Calculated properties

Within DFT (r2SCAN), monoclinic Al₇V₃ (#12) is found to have a free-carrier plasma frequency of 2.37 eV, an rms Fermi velocity ⟨v_F²⟩^(1/2) of 2.63 ×10⁵ m/s, a product of resistivity and mean free path of 25.0 ×10⁻¹⁶ Ω m², a smallest intraband plasma frequency of 2.12 eV, a maximum Drude plasma frequency of 2.60 eV and a resistivity–mean free path product along the best axis of 19.7 ×10⁻¹⁶ Ω m².
Within DFT (r2SCAN), monoclinic Al₂CaSiO₆ (#5) is found to have an elastic tensor component C11 of 264 GPa, an elastic tensor component C12 of 96.4 GPa, an elastic tensor component C13 of 89.9 GPa, an elastic tensor component C22 of 262 GPa, an elastic tensor component C23 of 92.1 GPa and an elastic tensor component C33 of 290 GPa.
Within DFT (r2SCAN), hexagonal SnTi₄PN₂ (#187) is found to have a lightness in the CIE L*a*b* color space of 78, a CIELAB a* of 2, a b* of 2 and a CIELAB chroma C* of 3.
tetragonal ordered LaNi₂Sb₀.₅P₁.₅ (#115) was studied in DFT (r2SCAN), where its lightness in the CIE L*a*b* color space equals 74, its CIELAB a* equals -2, its b* equals 2 and its CIELAB chroma C* equals 3.